RhAl in Pm-3m, cubic, dissolved Au, rich limits set by the pure elements or spontaneous vacancies, ignoring other compounds
functional: PBEsol on r²SCAN geometries
remark: the same calculation in r2SCAN missed its lab check; this route is in doubt
activation energy for Rh-vacancy-mediated diffusion at equilibrium under Rh-rich conditions, referenced to the most stable site: 7.23 eV
Al-rich equilibrium activation enthalpy of diffusion via V_Rh, with its most stable site as the zero of energy: 3.20 eV

a-InGaZnO<sub>4</sub> (cooling rate 270 K/ps), Zn atom (bonded to 4 O; to 3 O without the defect; 2.52 Å from the defect) at interstitial H (charge +1; as a hydroxyl; nearest metals Zn at 2.3 Å, Zn at 2.5 Å, Ga at 2.7 Å, Ga at 3.0 Å and In at 3.0 Å)
functional: LAK on r²SCAN geometries
remark: such values missed their lab check; a learned potential made the glass
C_Q (e²qQ/h) of ⁶⁷Zn: 17.8 MHz

adsorbate-free Ir(111), band of the symmetric Ir-N stretch of N bonded to two C and two Ir (mixed with the torsion of CH3 bonded to N; motion of the slab's own bonds; one mode per cell) at the reacting site after the step SiMe3* → SiMe2* + Me* (earlier: SiMe3(NMe2) dissociates at its bond to NMe2), 1.0 nm² cell
functional: DFT-PBEsol
remark: not checked against measurements; the product may have lower forms
I<sub>IR</sub> per cell (E ⊥ surface): 0.5 km/mol

gaseous Zr(OH)2F2
functional: ωB97X-D3(BJ)
μ<sub>tot</sub>: 3.34 D

an N vacancy near the interface of Si3N4 on the polar faces of Al0.25Ga0.75N, 5.0 Å into the amorphous Si3N4 from interface 1, the metal face, (0001), of Al0.25Ga0.75N against Si3N4, at a site bonded to 3 Si
functional: DFT-HSE06
remark: one site in one model; a metastable level; includes a wider rearrangement of the stack; the carrier is trapped on other atoms nearby; its rebonding leaves an atom further out short of a bond; this method missed its lab check
trap energy E<sub>T</sub> − E<sub>V</sub> for the +3/+2 transition, with respect to the Al<sub>0.25</sub>Ga<sub>0.75</sub>N valence band: 1.38 eV
(+3/+2) charge transition level below the CBM of Al<sub>0.25</sub>Ga<sub>0.75</sub>N: 2.34 eV
defect level (+3/+2) above E<sub>V</sub> of a-Si<sub>3</sub>N<sub>4</sub>: 0.84 eV
separation between the amorphous Si<sub>3</sub>N<sub>4</sub> conduction-band edge and the +3/+2 trap level, E<sub>C</sub> − E<sub>t</sub>: 3.60 eV

In-Ga-Zn oxide (amorphous, 1:4:1 metal atomic ratio), Ga atom (neighbours O at 1.84, 1.85, 1.87 and 1.91 Å; nearest metal Ga at 3.09 Å; 3.48 Å from the defect) at an O vacancy with one H 4.3 Å away (charge 0; as H on metal; the missing O was bonded to 3 Ga; the metals nearest to the vacant site are Ga at 1.7 Å, Zn at 2.0 Å, In at 2.1 Å, Ga at 3.1 Å and Zn at 3.4 Å)
functional: DFT-r2SCAN
remark: not checked against measurements; a learned potential made the glass; this method's Ga and In couplings were 30 to 70% too small in two measured radicals; the isotropic part lacks core polarization; this form is never the stable one in HSE06
⁶⁹Ga isotropic hyperfine coupling constant: 33.7 MHz
⁶⁹Ga principal hyperfine coupling (smallest in magnitude): 31.4 MHz
principal ⁶⁹Ga hyperfine coupling constant of intermediate magnitude: 31.9 MHz
⁶⁹Ga hyperfine principal value (largest in magnitude): 37.8 MHz

bare β-Si3N4(0001), Hf atom (in C11H22HfN3; bonded to 3 N and 5 C, and to N of the surface) of reacted HfCp(NMe2)3 (split into C11H22HfN3 (on N and Si) and H (on N)), coverage 0.67 per nm²
functional: r²SCAN on r²SCAN+rVV10 geometries
remark: the surface is metastable, as it has a lower form; other products may be lower
atoms-in-molecules (AIM) charge on Hf in the ground state: 2.30 e
atoms-in-molecules (AIM) charge on Hf with the core vacancy present and its charge counted: 2.20 e
screening electrons gained by the adsorbate with the core hole (Bader count, which overstates charge transfer): 0.26

alpha-Al<sub>2</sub>O<sub>3</sub> in R-3c, rhombohedral, C–Mg defect pair (C<sub>Al</sub>–Mg<sub>Al</sub>), charge -1, spin 1/2, about C1 symmetry, nucleus: Mg with 6 O at 1.94 to 2.10 Å, part of the defect, 2.96 Å from the atom with the most spin
functional: DD-PBE0 on HSE06 geometries
²⁵Mg quadrupolar coupling constant C<sub>Q</sub>: 7.03 MHz
net spin within the atom's Voronoi cell: 0.002 electrons

[Cd(C<sub>5</sub>H<sub>7</sub>O<sub>2</sub>)(OH)(H<sub>2</sub>O)<sub>2</sub>]⁰(aq), distorted trigonal bipyramidal, singlet, ligand bound by 2 carbonyl O; ligand, in any protonation state: acetylacetonate
functional: ωB97M-V/SMD//B3LYP-D4 with no outer waters
energy of the highest occupied molecular orbital: -8.650 eV
lowest unoccupied MO energy (orbital may be spatially diffuse): 0.553 eV
solvation free energy (continuum model): -140.4 kJ mol⁻¹
molecular electric dipole moment: 11.33 D

low-k OSG Si-O scission by HF with H<sub>3</sub>PO<sub>4</sub> (aqueous, cluster model Si(CH<sub>3</sub>)<sub>2</sub>(OH)-OSi(OH)<sub>3</sub>), 3 further explicit waters, etchant at 1 mol/L, its parts already together, associative path
functional: PBE0-D3(BJ)/SMD//B3LYP-D4
remark: this method missed its lab check; in ωB97M-V/SMD it lies below a neighboring minimum, so is no barrier from that side
free energy of the hydrogen-transfer transition state TS2 with respect to the isolated reactants at 25 °C: 66.3 kJ mol⁻¹
Gibbs free energy of TS3 (Si-O bond cleavage and H transfer) relative to the separated reactants at 25 °C: 68.1 kJ mol⁻¹

GaN, In–Ga defect pair (In<sub>Ga</sub>–Ga<sub>i</sub>), charge +3, atom: In with 4 N at 2.09 to 2.19 Å, part of the defect
functional: HSE06 ΔSCF on r²SCAN geometries
remark: such values missed their lab check, which had only other elements
In 3d core-level shift with respect to In_Ga in the 0 charge state: 1.29 eV

silanol-terminated SiO<sub>2</sub> (α-cristobalite, (101) face) with 4.9 single ≡Si–OH sites per nm², W atom (in Cl3HW; bonded to H and 3 Cl, and to 2 O of the surface) of the adsorbed product of the step O-WCl4* + AlHMe2 → O-WHCl3* + AlMe2Cl (earlier: WCl5 binds at O-H and loses Cl as HCl), coverage 0.61 per nm²
functional: r²SCAN+rVV10
remark: the product may have lower forms
bond distance R(W–H): 1.67 Å
minimum bond distance r<sub>min</sub>(W–Cl): 2.27 Å
longest W-Cl bond distance: 2.35 Å
d<sub>min</sub>(W_ads–O_surf): 1.85 Å
longest W–O bond length to the surface: 2.52 Å
height along the surface normal, measured from the adsorbate-free slab's topmost heavy atom: 1.3 Å